Simulation summary

## gaseous BiH3, name: bismuth trihydride
ωB97M-V//ωB97X-D3(BJ) results
remark: not checked against measurements
vertical ionization energy: 9.84 eV
ionization energy (adiabatic, cation rearranged): 8.30 eV

## gaseous Al(nBu)Cl2, name: butyldichloroaluminium
CCSD(T)//ωB97X-D3(BJ) results
vertical ionization energy: 10.29 eV
adiabatic IE: 9.24 eV

## gaseous SiCl2(NMe3), name: dichloro(trimethylamine)silicon
ωB97M-V//ωB97X-D3(BJ) results
remark: not checked against measurements
vertical ionization energy: 8.18 eV
adiabatic IE: 7.42 eV
adiabatic EA (anion relaxes to weakly associated fragments): 0.06 eV
vertical detachment energy of the anion (weakly bound fragments): 2.88 eV

## gaseous GaCl2(dmae), name: dichloro(2-dimethylaminoethoxo)gallium
ωB97M-V//ωB97X-D3(BJ) results
remark: not checked against measurements
vertical ionization energy: 9.73 eV
adiabatic IE: 9.05 eV
adiabatic EA (anion rearranges during geometry optimization): 0.41 eV
VDE (rearranged anion): 3.08 eV

## gaseous Ru(CO), name: carbonylruthenium
r2SCAN-D4//ωB97X-D3(BJ) results
remark: not checked against measurements
vertical ionization energy: 7.87 eV
adiabatic IE: 7.80 eV
EA (vertical): 1.11 eV
EA_ad: 1.20 eV
vertical electron detachment energy of the anion: 1.22 eV

## gaseous Ir(MeCp)(chd), name: (1,3-cyclohexadiene)(methylcyclopentadienyl)iridium
ωB97M-V//ωB97X-D3(BJ) results
remark: not checked against measurements
vertical ionization energy: 7.17 eV
adiabatic IE: 6.64 eV

## gaseous NH3, name: ammonia
r2SCAN-D4//ωB97X-D3(BJ) results
remark: this method's mean absolute error is over its lab check's limit
vertical ionization energy: 10.70 eV

## gaseous AlFBr2, name: dibromofluoroaluminium
ωB97M-V//ωB97X-D3(BJ) results
vertical ionization energy: 11.21 eV
adiabatic IE: 10.76 eV

## gaseous P(vinyl), name: vinylphosphorus
PBE0-D3(BJ)//ωB97X-D3(BJ) results
remark: not checked against measurements
vertical ionization energy: 9.42 eV
ionization energy (adiabatic, cation rearranged): 8.76 eV
adiabatic EA (anion rearranges during geometry optimization): 0.82 eV
VDE (rearranged anion): 1.07 eV

## gaseous CHClI2, name: chlorodiiodomethane
r2SCAN-D4//ωB97X-D3(BJ) results
remark: this method's mean absolute error is over its lab check's limit
vertical ionization energy: 9.00 eV

## gaseous Ni(MeCp)H, name: hydrido(methylcyclopentadienyl)nickel
B2GP-PLYP-D3(BJ)//ωB97X-D3(BJ) results
remark: not checked against measurements
vertical ionization energy: 8.29 eV
vertical electron detachment energy of the anion: 2.12 eV

## gaseous BOF, name: fluorooxoboron
r2SCAN-D4//ωB97X-D3(BJ) results
remark: not checked against measurements
vertical ionization energy: 13.32 eV
adiabatic IE: 12.87 eV

## gaseous ZrI, name: zirconium monoiodide
CCSD(T)//ωB97X-D3(BJ) results
remark: a ground state's spin is unsure
vertical ionization energy: 6.41 eV

## gaseous CdF, name: cadmium monofluoride
r2SCAN-D4//ωB97X-D3(BJ) results
remark: not checked against measurements
vertical ionization energy: 9.23 eV
adiabatic IE: 9.15 eV
EA (vertical): 1.92 eV
EA_ad: 2.05 eV
vertical electron detachment energy of the anion: 2.26 eV

## gaseous GaMeCl2, name: dichloro(methyl)gallium
CCSD(T)//ωB97X-D3(BJ) results
vertical ionization energy: 11.20 eV

## gaseous GeCl3(OAc), name: (acetato)trichlorogermane
r2SCAN-D4//ωB97X-D3(BJ) results
remark: not checked against measurements
vertical ionization energy: 10.28 eV
adiabatic IE: 9.72 eV
EA (vertical): 0.40 eV
EA_ad: 1.99 eV
vertical electron detachment energy of the anion: 3.57 eV

## gaseous Ti(NMe2)2(OH), name: bis(dimethylamido)(hydroxo)titanium
B2GP-PLYP-D3(BJ)//ωB97X-D3(BJ) results
remark: not checked against measurements
vertical ionization energy: 5.90 eV
adiabatic IE: 5.78 eV

## gaseous IrS, name: iridium monosulfide
ωB97M-V//ωB97X-D3(BJ) results
remark: not checked against measurements
vertical ionization energy: 8.77 eV
adiabatic IE: 8.77 eV
EA (vertical): 1.86 eV
EA_ad: 1.89 eV
vertical electron detachment energy of the anion: 1.90 eV

## gaseous TiF2(NMe2), name: (dimethylamido)difluorotitanium
PBE0-D3(BJ)//ωB97X-D3(BJ) results
remark: not checked against measurements
vertical ionization energy: 7.70 eV
adiabatic IE: 7.48 eV
EA (vertical): 0.20 eV

## gaseous SnMe2Cl2, name: dichlorodimethyltin
PBE0-D3(BJ)//ωB97X-D3(BJ) results
remark: not checked against measurements
vertical ionization energy: 10.09 eV
adiabatic IE: 9.61 eV
EA_ad: 1.14 eV
vertical electron detachment energy of the anion: 2.79 eV

## gaseous Cu(CO)2, name: dicarbonylcopper
CCSD(T)//ωB97X-D3(BJ) results
remark: not checked against measurements
vertical ionization energy: 5.88 eV
adiabatic IE: 5.82 eV
EA (vertical): 0.73 eV
EA_ad: 0.84 eV
vertical electron detachment energy of the anion: 0.88 eV

## gaseous RuO, name: ruthenium monoxide
PBE0-D3(BJ)//ωB97X-D3(BJ) results
vertical ionization energy: 8.65 eV

## gaseous Co(CO)2(NO)(PH3), name: dicarbonyl(nitrosyl)(phosphine)cobalt
B2GP-PLYP-D3(BJ)//ωB97X-D3(BJ) results
remark: not checked against measurements
vertical ionization energy: 7.93 eV
adiabatic IE: 7.21 eV
EA_ad: 0.77 eV
vertical electron detachment energy of the anion: 1.39 eV

## gaseous SbFBr2, name: dibromofluoroantimony
r2SCAN-D4//ωB97X-D3(BJ) results
remark: not checked against measurements
vertical ionization energy: 10.14 eV
adiabatic IE: 9.95 eV
EA (vertical): 0.58 eV
EA_ad: 1.95 eV
vertical electron detachment energy of the anion: 3.42 eV

## gaseous Co(CO), name: carbonylcobalt
r2SCAN-D4//ωB97X-D3(BJ) results
vertical ionization energy: 7.31 eV
adiabatic IE: 7.28 eV

## gaseous Si(OH)2(OEt), name: ethoxodihydroxosilicon
B2GP-PLYP-D3(BJ)//ωB97X-D3(BJ) results
remark: not checked against measurements
vertical ionization energy: 7.87 eV
adiabatic IE: 6.31 eV
EA (vertical): 0.54 eV
EA_ad: 1.28 eV
vertical electron detachment energy of the anion: 2.29 eV

## gaseous GaCl2(OtBu), name: (tert-butoxo)dichlorogallium
B2GP-PLYP-D3(BJ)//ωB97X-D3(BJ) results
remark: not checked against measurements
vertical ionization energy: 10.49 eV
adiabatic IE: 9.59 eV
EA (vertical): 0.06 eV
EA_ad: 1.43 eV
vertical electron detachment energy of the anion: 2.95 eV

## gaseous Hf(OMe)3(SMe), name: (methanethiolato)trimethoxohafnium
PBE0-D3(BJ)//ωB97X-D3(BJ) results
remark: not checked against measurements
vertical ionization energy: 8.27 eV
adiabatic IE: 7.89 eV

## gaseous IrO2I2, name: diiododioxoiridium
r2SCAN-D4//ωB97X-D3(BJ) results
remark: not checked against measurements; the double hybrid and the other functionals disagree
vertical ionization energy: 8.70 eV

## gaseous RhH(PF3), name: hydrido(trifluorophosphine)rhodium
ωB97M-V//ωB97X-D3(BJ) results
remark: not checked against measurements
vertical ionization energy: 8.21 eV
adiabatic IE: 7.89 eV
EA (vertical): 0.54 eV
EA_ad: 1.49 eV
vertical electron detachment energy of the anion: 2.67 eV

## gaseous GaCl(NEt2), name: chloro(diethylamido)gallium
ωB97M-V//ωB97X-D3(BJ) results
remark: not checked against measurements
vertical ionization energy: 8.20 eV
EA (vertical): 1.63 eV
EA_ad: 2.40 eV
vertical electron detachment energy of the anion: 2.97 eV

## gaseous CFClI2, name: chlorofluorodiiodomethane
B2GP-PLYP-D3(BJ)//ωB97X-D3(BJ) results
vertical ionization energy: 9.40 eV